Crystal & Space group & Method & Result \\
\hline
In$_3$NSb$_2$ & P3m1, #156 & DFT-r2SCAN & calculated density 5.938 g cm⁻³; mean distance to the closest neighbouring atom 2.522 Å; lattice parameter along the a axis 4.272 Å; lattice parameter c 21.30 Å; mean distance d$_{avg}$ of the 4 nearest atoms from the Sb site 2.766 Å \\
Mg$_2$ScPb & P4/mmm, #123 & DFT-r2SCAN & calculated density 5.548 g cm⁻³; mean distance to the closest neighbouring atom 3.122 Å; lattice parameter along the a axis 4.415 Å; lattice parameter c 4.619 Å; mean distance d$_{avg}$ of the 12 nearest atoms from the Pb site 3.170 Å \\
Cd$_5$S$_3$SeTe & Imm2, #44 & DFT-r2SCAN & calculated density 5.154 g cm⁻³; mean distance to the closest neighbouring atom 2.597 Å; lattice parameter along the a axis 4.305 Å; length of lattice vector b 4.305 Å; lattice parameter c 30.08 Å; mean distance d$_{avg}$ of the 4 nearest atoms from the Cd site 2.628 Å \\
BaPdAgSnGe & Imm2, #44 & DFT-PBEsol & calculated density 7.786 g cm⁻³; mean distance to the closest neighbouring atom 2.788 Å; lattice parameter along the a axis 4.658 Å; length of lattice vector b 4.664 Å; lattice parameter c 10.66 Å; mean distance d$_{avg}$ of the 4 nearest atoms from the Pd site 2.658 Å \\